According to HSE06, Ba2AcAlO5 (I4/mcm) has a net moment of 0.00 μB/atom.
At the B3LYP level, cubic barium metastannate (Pm-3m) shows a net moment of 0.00 μB/atom.
At the r2SCAN+U level, GeMoO5 (Cmcm) shows a net moment of 0.00 μB/atom.
According to HSEsol, ordered Ba0.25Sr0.75Te0.5Se0.5 (P4/nmm) has a net moment of 0.00 μB/atom.
According to r2SCAN+rVV10, cadmium metaarsenate (P321) has a net moment of 0.00 μB/atom.
At the r2SCAN level, Y4RhSe3 (I4/mmm) (remark: the magnetic order is undecided) shows a net moment of 0.13 μB/atom.
At the r2SCAN level, Zn29In2O32 (Amm2) shows a net moment of 0.00 μB/atom.
According to r2SCAN+U+rVV10, LiCa2Mg12Ni4AlO20 (C2/m) has a net moment of 0.00 μB/atom.
At the r2SCAN level, V3W13SnAs (P4mm) (remark: the magnetic order is undecided) shows a net moment of 0.00 μB/atom.
At the r2SCAN level, ordered Cd0.875Zn0.125SeS (R3) shows a net moment of 0.00 μB/atom.
According to r2SCAN+rVV10, Na2Al2Si2Te2Se5S (P1) has a net moment of 0.00 μB/atom.
At the r2SCAN level, Ti11Mo5N15 (P3m1) shows a net moment of 0.00 μB/atom.
At the r2SCAN+rVV10 level, Ag2CdSiS4 (I-4) shows a net moment of 0.00 μB/atom.
According to r2SCAN, AlSiTe (R-3m) has a net moment of 0.00 μB/atom.
According to r2SCAN, Zn6Ga2O9 (P-31m) has a net moment of 0.00 μB/atom.
According to r2SCAN, MgRh2Ga (P63/mmc) has a net moment of 0.00 μB/atom.
At the HSE06 level, Tl3TaO4 (Pmn21) shows a net moment of 0.00 μB/atom.
At the r2SCAN level, dialuminum trisulfide (Cc) shows a net moment of 0.00 μB/atom.
At the r2SCAN level, BaPd (P6_3/mmc) shows a net moment of 0.00 μB/atom.
According to r2SCAN, NiZnSn (F-43m) has a net moment of 0.00 μB/atom.
At the r2SCAN level, VMoReN3 (R-3m) shows a net moment of 0.00 μB/atom.
At the r2SCAN level, ScHf4N5 (I4/m) shows a net moment of 0.00 μB/atom.
According to HSE06, Bi12RhTa2TcO28 (P1) has a net moment of 0.00 μB/atom.
At the r2SCAN+rVV10 level, MgMo2O6 (P4_2/mnm) shows a net moment of 0.00 μB/atom.